Computed values

Task: estimate the r²SCAN result for In2Ti8N9 (space group P-3m1) (no spin).
Answer: volume per atom 11.1 Å^3/atom

Q: What does DD-r2SCANH with spin-orbit coupling give for cubic Sr₂AlNbO₆ (strontium aluminum niobate) (space group Fm3̄m)?
A: The E_g^dir − E_g (DD-r2SCANH) is 0.00 eV.

Q: What does r²SCAN give for NaCl-type thulium monophosphide?
A: The volume per atom is 21.7 Å^3/atom.

Q: What does r²SCAN give for orthorhombic Bi₂TiWO₈ (space group P222₁)?
A: The volume per atom is 13.4 Å^3/atom.

Q: What does r2SCAN+rVV10 give for a (0 1 0) slab of orthorhombic CaY₃MgInSe₈ (space group Pmn2₁)?
A: The VBM depth below vacuum is 6.05 eV.

Task: estimate the r2SCAN+rVV10 result for tetragonal Cd₁₄SnTe₁₆ (space group P4̄2m).
Answer: mass per unit volume 5.74 g/cm3 and cohesive energy 2.48 eV per atom

Q: What does r2SCAN+rVV10 give for trigonal AgBi₄S₇ (space group P3̄m1)?
A: The formation energy per atom is -0.34 eV per atom.

Q: What does r²SCAN give for MAX-phase Hf₂SnN?
A: The volume per atom is 16.6 Å^3/atom.

Q: What does PBE0 give for triclinic Lu₈YAl₇O₂₄ (space group P1̄) (no spin)?
A: The calculated band gap is 7.92 eV.

Q: What does r²SCAN give for cubic Ba₈ScHf₃Ta₄O₂₄ (space group Pm3̄m)?
A: The formation energy per atom is -3.41 eV per atom.

Task: estimate the r²SCAN result for hexagonal ScMnSi (space group P6̄2m).
Answer: formation energy per atom -0.67 eV per atom

Q: What does r²SCAN give for trigonal Au₂Ti₇N₆ (space group P3̄m1)?
A: The modulus of rigidity is 109 GPa and the elastic modulus (E) is 283 GPa.